Simulation summary

| compound | space group | system | theory | result |
|---|---|---|---|---|
| WMo5N3 | No. 156 | - | DFT-PBEsol | elastic stiffness constant C33 544.8 GPa; elastic stiffness constant C44 127.4 GPa; VRH Poisson's ratio 0.347; polycrystalline longitudinal sound velocity 6.667 km/s; transverse acoustic velocity v_T in polycrystalline form 3.223 km/s; Debye temperature from elastic constants 474.1 K |
| Ti4PtNiAl6 | No. 44 | (001) in-plane biaxial strain of -0.5% | DFT-r2SCAN | average volume per atom 15 Å³ per atom |
| 2H-NbS2 | P63/mmc | +1.5% uniaxial strain along [1-100], other dimensions held | r2SCAN+D3(BJ) | average nearest-neighbor distance 2.474 angstrom; minimum first-shell distance around S 2.474 angstrom; d_max from S to its first coordination shell 2.482 angstrom |
| TiSn3S5Te3 | No. 156 | - | r2SCAN+D3(BJ) | density 5.148 g/cm3; average nearest-neighbor distance 2.637 angstrom; lattice parameter a 3.743 angstrom; c 25.18 angstrom; ⟨d⟩ from the Ti site to its 3 NNs 2.441 angstrom |